compound; symmetry; system; theory; remark; bulk modulus [GPa]
Mg6LaTi; P4/mmm, tetragonal; -; PBEsol; not the ground state; 41
NaSrSeCl; R3m; -; PET-OMat-S (machine-learned potential); -; 20
IrRh2Pt; I-4m2, tetragonal; -; SevenNet-0 (machine-learned potential); -; 257
Hf3ScTi4Sb4; I4mm; -; PBEsol; -; 125
Ga4BiSb3; I4mm; -; rVV10; -; 31
CaMg2P2; P-3m1, trigonal; -; MACE-MPA-0 (machine-learned potential); -; 64
La2TaNbS8; C2, monoclinic; -; PET-MAD-S 1.6 (machine-learned potential); -; 69
ScTiB4; P6/mmm, hexagonal; 1 + 1 superlattice; PET-OMAD-S (machine-learned potential); -; 202
Ir5Co; P4/mmm, tetragonal; -; PET-OMat-S (machine-learned potential); -; 300
Ge5SSe2Te2; Cm, monoclinic; -; PET-MAD-S 1.6 (machine-learned potential); -; 30
Zr2TiZn; P4/mmm, tetragonal; -; PET-MAD-S 1.6 (machine-learned potential); doubtful: it relaxed to a cell whose proportions differ from the given one's by over 8%; 93
TaTi5C3; P31m; -; PET-OMAD-S (machine-learned potential); -; 147
Sr2CuZnN; P4/mmm, tetragonal; -; HSE06; -; 53
MgZrTa; Cmme, orthorhombic; -; PET-OMAD-S (machine-learned potential); -; 77
Lu2PbBr2; R-3m; -; rVV10; -; 27
CaMg5Sb4; P-3m1, trigonal; -; PET-MAD-S 1.6 (machine-learned potential); -; 42
Li2BaMg2Ga2; R-3m, rhombohedral; -; HSE06; -; 30
Mo4C3; R3m, rhombohedral; -; PBEsol; -; 323
LaPtAsO6; P312, trigonal; -; LDA; -; 172
Sr3AsClBr2; P4/mmm; -; PBEsol; -; 33
Ga3PAsSb; Cm, monoclinic; -; PBEsol; -; 67
SrNa6F8; R-3, rhombohedral; -; PET-MAD-S 1.6 (machine-learned potential); -; 48
Zr2MoRh; P4/mmm, tetragonal; -; SevenNet-l3i5 (machine-learned potential); -; 156
Cs2ThAu2Te4; C2/m, monoclinic; -; PET-MAD-S 1.6 (machine-learned potential); -; 18
Ba2SrNBi; P4/mmm, tetragonal; -; PBEsol; -; 42
NaCuS; P-6m2, hexagonal; -; LDA; -; 60
Ba2Lu2O5; P4/mmm; -; PBEsol; -; 105
HfZn3; Pm-3m, cubic; on the lattice of NbZn3; PET-OMAD-S (machine-learned potential); -; 118
AgCd2AlS4; I-42m, tetragonal; -; PBEsol; -; 67
AlCo6P4; P-6m2, hexagonal; -; PET-OMat-S (machine-learned potential); -; 206
Cd5BeS4Se2; Pmm2, orthorhombic; -; SevenNet-0 (machine-learned potential); -; 52
Sr2Ag6AlGa3; P-6m2, hexagonal; -; PBEsol; -; 73